DFT results

vdW-DF2 gives a neutral Sc-on-Y antisite in YSc2Cu (Cmcm) (32-atom cell, from the pure elements) (remark: doubtful: it includes the strain energy of another functional's geometry) a defect formation enthalpy ΔHf of 0.17 eV.
HSE06+D3(BJ) gives a neutral Be-site vacancy (VBe) (site 1 of 2) in Be2H3BO5 (P1) (33-atom cell, μi = μi(pure element)) (remark: doubtful: it includes the strain energy of another functional's geometry) a defect formation enthalpy ΔHf of 10.87 eV.
DFT-r2SCAN gives a neutral Ti-site vacancy (VTi) (13-fold site) in Ti6NiAl2 (P-62m) (27-atom cell, μi = μi(pure element)) a defect formation enthalpy ΔHf of 2.86 eV.
vdW-DF-cx predicts that neutral antisite Au on the In sublattice (AuIn) in ordered AuIn0.5Al1.5 (P-4m2) (24-atom cell, μi = μi(pure element)) (remark: doubtful: it includes the strain energy of another functional's geometry) has a defect formation enthalpy ΔHf of 0.25 eV.
r2SCAN+rVV10 gives a neutral O-site vacancy (VO) (site 4 of 5) in Fe9O10 (P-1) (38-atom cell, Fe-rich growth conditions) (remark: not the ground state; doubtful: it includes the strain energy of another functional's geometry) a defect formation enthalpy ΔHf of 0.80 eV.
PET-OMat-S (machine-learned potential) predicts that a neutral Se-site vacancy (VSe) (4-fold site) in Co4InSe8 (F-43m) (26-atom cell, μi = μi(pure element)) has a defect formation enthalpy ΔHf of 1.60 eV.
DFT-r2SCAN predicts that a neutral Ni-site vacancy (VNi) (next to 8 Ni and 4 Pt) in FePt3Ni12 (I4/mmm) (32-atom cell, μi = μi(pure element)) has a defect formation enthalpy ΔHf of 1.25 eV.
DFT-r2SCAN gives neutral interstitial Ge (Ge_i) in SnGe8C (Cm) (30-atom cell, μi = μi(pure element)) (remark: doubtful: the reference from which the result counts may be unsound) a defect formation enthalpy ΔHf of -0.42 eV.
DFT-PBEsol gives neutral interstitial C (C_i) in Ti4Rh3 (R-3) (28-atom cell, Rh-rich growth conditions) a defect formation enthalpy ΔHf of -0.15 eV.
DFT-HSE06 gives neutral interstitial N (N_i) in Ti7TaC4 (R3m) (24-atom cell, μi = μi(pure element)) (remark: doubtful: it includes the strain energy of another functional's geometry) a defect formation enthalpy ΔHf of -3.99 eV.
DFT-PBEsol gives a neutral Ru-site vacancy (VRu) in Y3Ru2Al9 (Immm) (28-atom cell, μi = μi(pure element)) a defect formation enthalpy ΔHf of 2.33 eV.
DFT-PBEsol gives a neutral Sr-site vacancy (VSr) (5-fold site) in Sr3Ca2Al5Sn (P-6m2) (33-atom cell, μi = μi(pure element)) a defect formation enthalpy ΔHf of 2.32 eV.